Computed values

A neutral Cu-on-Au antisite (CuAu) (next to 1 Au, 1 Cu and 6 Sn) in trigonal Sn4CuAu2Co (P3m1) (32-atom cell) was studied in rMS-RPBEl, where its DOS near E_F (about ±0.4 eV) equals 0.465 states/eV per atom. A neutral Nb-on-Ru antisite in Nb2MoRu (P4/mmm) (32-atom cell) was studied in MS2, where its DOS near E_F (about ±0.4 eV) equals 0.513 states/eV per atom. Within r²SCAN+D3(BJ), S incorporated on the N sublattice (SN) in cubic Zn3Ti3N (Fd-3m) (1 in 4) is found to have a DOS near E_F (about ±0.4 eV) of 0.655 states/eV per atom. A neutral C vacancy defect (VC) (site 1 of 2) in monoclinic Zr6C3N2 (C2/m) (33-atom cell) was studied in PBEsol, where its DOS near E_F (about ±0.4 eV) equals 0.373 states/eV per atom. triclinic Au8Ca3Si3 (P-1) was studied in WC, where its DOS near E_F (about ±0.4 eV) equals 0.357 states/eV per atom. Within r²SCAN, a neutral Ta vacancy defect (VTa) in rhombohedral AlRu4TaTi2 (R3m) (32-atom cell) is found to have a DOS near E_F (about ±0.4 eV) of 0.471 states/eV per atom. Within r²SCAN-L, paramontroseite VO2 (Pnma) is found to have a DOS near E_F (about ±0.4 eV) of 0.473 states/eV per atom, a spin polarization near E_F of 98.94 % and a highest spin moment of any atom of 1.063 Bohr magnetons. Within r²SCAN+SOC, a neutral Zn vacancy defect (VZn) (site 3 of 3) in monoclinic Zn5Pt6Zr (C2/m) (36-atom cell) (remark: doubtful) is found to have a DOS near E_F (about ±0.4 eV) of 0.260 states/eV per atom.